{"formula": "Rb3MgH5", "sg": "I4/mcm", "xc": "DFT (PBE)", "formation enthalpy [eV per atom]": -0.20}